First-principles data

crystal & case & functional & remark & energy referenced to the polar Pca21 film [meV per formula unit] \\
\hline
polar orthorhombic (Pca21) HfO2 with Si on 6.25% of the cation sites & epitaxially strained to the (001) plane of the polar phase at -1% biaxial strain, in its own lowest-energy orientation, single Hf30Si2O64 SQS & PBEsol & not checked against measurements & 0.0 \\
P42/nmc-phase ZrO2 whose cation sites are 3.12% Ba and whose O sites are 1.56% vacant, the vacancies compensating the dopant & epitaxially strained to the (111) plane of the polar phase at +2% biaxial strain, in its own lowest-energy orientation, single Zr31BaO63 SQS & r2SCAN+rVV10 & this method missed its lab check; the tetragonal cell is distorted, and is tetragonal only on average & 10.6 \\
P42/nmc-phase Hf0.5Zr0.5O2 whose cation sites are 6.25% Sc and whose O sites are 1.56% vacant, the vacancies compensating the dopant & epitaxially strained to the (111) plane of the polar phase at -2% biaxial strain, in its own lowest-energy orientation, single Hf15Zr15Sc2O63 SQS & LDA & the same calculation in r2SCAN+rVV10 missed its lab check; the tetragonal cell is distorted, and is tetragonal only on average & 0.5 \\
P42/nmc-phase ZrO2 whose cation sites are 6.25% Sc and whose O sites are 1.56% vacant, the vacancies compensating the dopant & epitaxially strained to the (001) plane of the polar phase at -1% biaxial strain, in its own lowest-energy orientation, single Zr30Sc2O63 SQS & PBEsol & the same calculation in r2SCAN+rVV10 missed its lab check & 9.5 \\
tetragonal HfO2 (P42/nmc) & epitaxially strained to the (111) plane of the polar phase at -3% biaxial strain, in its own lowest-energy orientation & LDA & the same calculation in r2SCAN+rVV10 missed its lab check; the tetragonal cell is distorted, and is tetragonal only on average & -5.9 \\
Ce-doped antipolar orthorhombic Pbca ZrO2 with 6.25% of the cation sites occupied by Ce & epitaxially strained to the (001) plane of the polar phase at -2% biaxial strain, in its own lowest-energy orientation, single Zr30Ce2O64 SQS & HSE06 on r2SCAN+rVV10 geometries & not checked against measurements & -28.5 \\
orthorhombic Pca2₁ Hf0.5Zr0.5O2 & epitaxially strained to the (001) plane of the polar phase at +2% biaxial strain, in its own lowest-energy orientation, single Hf16Zr16O64 SQS & PBEsol & not checked against measurements & -11.0 \\
Gd-substituted m-phase Hf0.5Zr0.5O2 (P21/c) with a Gd cation fraction of 6.25% and a compensating O-vacancy fraction of 1.56% & epitaxially strained to the (001) plane of the polar phase at +3% biaxial strain, in its own lowest-energy orientation, single Hf15Zr15Gd2O63 SQS & LDA & not checked against measurements & -97.3 \\
aluminum-doped Hf0.5Zr0.5O2 in the polar Pca2_1 phase, Al on 6.25% of cation sites with compensating V_O on 1.56% of O sites & epitaxially strained to the (001) plane of the polar phase at -3% biaxial strain, in its own lowest-energy orientation, single Hf15Zr15Al2O63 SQS & r2SCAN+rVV10 & not checked against measurements & -56.7 \\
polar orthorhombic (Pca21) ZrO2 with Ca on 3.12% of the cation sites and compensating vacancies on 1.56% of the O sites & clamped to the polar phase's (001) plane at +1% biaxial strain, in its own lowest orientation, one quasi-random Zr31CaO63 cell & HSE06 on r2SCAN+rVV10 geometries & not checked against measurements & -6.0 \\
calcium-doped HfO2 in the polar Pca2_1 phase, Ca on 3.12% of cation sites with compensating V_O on 1.56% of O sites & epitaxially strained to the (001) plane of the polar phase at +2% biaxial strain, in its own lowest-energy orientation, single Hf31CaO63 SQS & r2SCAN & not checked against measurements & -15.9 \\
yttrium-doped ZrO2 in the polar Pca2_1 phase, Y on 6.25% of cation sites with compensating V_O on 1.56% of O sites & epitaxially strained to the (001) plane of the polar phase at -2% biaxial strain, in its own lowest-energy orientation, single Zr30Y2O63 SQS & r2SCAN & not checked against measurements & -23.3 \\
Y-doped antipolar orthorhombic Pbca Hf0.5Zr0.5O2 with 6.25% Y on the cation sites and 1.56% charge-compensating O vacancies on the O sites & epitaxially strained to the (111) plane of the polar phase at -2% biaxial strain, in its own lowest-energy orientation, single Hf15Zr15Y2O63 SQS & LDA & not checked against measurements & -11.8 \\
Ba-doped antipolar orthorhombic Pbca HfO2 with 3.12% Ba on the cation sites and 1.56% charge-compensating O vacancies on the O sites & epitaxially strained to the (001) plane of the polar phase at -1% biaxial strain, in its own lowest-energy orientation, single Hf31BaO63 SQS & PBEsol & not checked against measurements & -21.7 \\
Ti-substituted ZrO2 (monoclinic, P21/c) with a Ti cation fraction of 6.25% & epitaxially strained to the (111) plane of the polar phase at -1% biaxial strain, in its own lowest-energy orientation, single Zr30Ti2O64 SQS & HSE06 on r2SCAN+rVV10 geometries & not checked against measurements; the monoclinic phase is strongly distorted & -18.0 \\
polar orthorhombic (Pca21) Hf0.5Zr0.5O2 with Si on 6.25% of the cation sites & clamped to the polar phase's (001) plane at -2% biaxial strain, in its own lowest orientation, one quasi-random Hf15Zr15Si2O64 cell & PBEsol & not checked against measurements & -0.8 \\
polar orthorhombic (Pca21) Hf0.5Zr0.5O2 with Ti on 6.25% of the cation sites & epitaxially strained to the (111) plane of the polar phase at -2% biaxial strain, in its own lowest-energy orientation, single Hf15Zr15Ti2O64 SQS & r2SCAN & not checked against measurements & -0.3 \\
Ca-doped antipolar orthorhombic Pbca Hf0.5Zr0.5O2 with 3.12% Ca on the cation sites and 1.56% charge-compensating O vacancies on the O sites & epitaxially strained to the (001) plane of the polar phase at -2% biaxial strain, in its own lowest-energy orientation, single Zr16Hf15CaO63 SQS & HSE06 on r2SCAN+rVV10 geometries & not checked against measurements & -43.7 \\
P42/nmc-phase HfO2 whose cation sites are 3.12% Sr and whose O sites are 1.56% vacant, the vacancies compensating the dopant & epitaxially strained to the (111) plane of the polar phase at -3% biaxial strain, in its own lowest-energy orientation, single Hf31SrO63 SQS & HSE06 on r2SCAN+rVV10 geometries & the same calculation in r2SCAN+rVV10 missed its lab check; the tetragonal cell is distorted, and is tetragonal only on average & -21.3 \\
polar orthorhombic (Pca21) Hf0.5Zr0.5O2 with Ce on 6.25% of the cation sites & clamped to the polar phase's (001) plane at -1% biaxial strain, in its own lowest orientation, one quasi-random Hf15Zr15Ce2O64 cell & r2SCAN & not checked against measurements & 0.0 \\
Ge-substituted ZrO2 with the tetragonal P42/nmc structure and an Ge cation fraction of 6.25% & epitaxially strained to the (001) plane of the polar phase at -2% biaxial strain, in its own lowest-energy orientation, single Zr30Ge2O64 SQS & LDA & the same calculation in r2SCAN+rVV10 missed its lab check & -42.7 \\
monoclinic (P21/c) Hf0.5Zr0.5O2 with Mg on 3.12% of the cation sites and compensating vacancies on 1.56% of the O sites & clamped to the polar phase's (111) plane at +2% biaxial strain, in its own lowest orientation, one quasi-random Zr16Hf15MgO63 cell & HSE06 on r2SCAN+rVV10 geometries & not checked against measurements & -8.7 \\
Ge-substituted Hf0.5Zr0.5O2 with the tetragonal P42/nmc structure and an Ge cation fraction of 6.25% & epitaxially strained to the (111) plane of the polar phase at +1% biaxial strain, in its own lowest-energy orientation, single Hf15Zr15Ge2O64 SQS & PBEsol & the same calculation in r2SCAN+rVV10 missed its lab check; the tetragonal cell is distorted, and is tetragonal only on average & 4.4 \\
polar orthorhombic (Pca21) ZrO2 with Mg on 3.12% of the cation sites and compensating vacancies on 1.56% of the O sites & clamped to the polar phase's (111) plane at 0% biaxial strain, in its own lowest orientation, one quasi-random Zr31MgO63 cell & r2SCAN+rVV10 & not checked against measurements & 0.0 \\